First-principles data

Formula, Case, Method, Remark, Result
"hydroxylated α-cristobalite SiO2(101) (single silanols, 4.9 OH/nm²)", "band of the S-H stretch of SH bonded to Hf (one mode per cell) at the reacting site after the step O-HfBr3* + H2S → O-HfBr2(SH)* + HBr (earlier: HfBr4 binds at O-H and loses Br as HBr), A_cell = 1.6 nm²", DFT (PBEsol), "not checked against measurements; the product may have lower forms; rough, from few k-points", "IIR per cell (in-plane, x + y) 1.0 km/mol"
otherwise H-covered Si(110), "band of the antisymmetric Si-H stretch of SiH2 bonded to Cl and Ge (one mode per cell) at the reacting site after the step SiH2Cl2(g) → SiH2Cl* + Cl* (at two bonded surface atoms (bare Ge and bare Ge)), 1.3 nm² cell", r²SCAN+rVV10, not checked against measurements; the product may have lower forms, IR intensity per cell with the field normal to the surface 0.1 km/mol
"Ru(0001), with a quarter layer of O in hcp hollows (2×2)", "band of the C-C stretch of CH bonded to two C and Pt (mixed with the bend of CH bonded to two C and Pt; the 3rd highest in wavenumber of 4 such; one mode per cell) at the reacting site after the step Pt(MeCp)Me3 → C9H15Pt* + H* (Pt(MeCp)Me3 dissociates at a C-H bond of the ring's methyl), 1.0 nm² cell", r²SCAN+rVV10, not checked against measurements; the product may have lower forms, IR intensity per cell with the field normal to the surface 0.0 km/mol
aminated monoclinic-phase HfO2(001) surface with 3.8 nm⁻² bridging NH2 plus 3.8 nm⁻² bridging OH, "band of the Hf-N stretch of NH bonded to three Hf (mixed with the bend of NH bonded to three Hf; the higher in wavenumber of 2 such; one mode per cell) at the reacting site after the step N-H* + HfCl4 → N-HfCl3* + HCl, A_cell = 1.1 nm²", r²SCAN+rVV10, not checked against measurements; the product may have lower forms, IR intensity per cell with the field normal to the surface 8.6 km/mol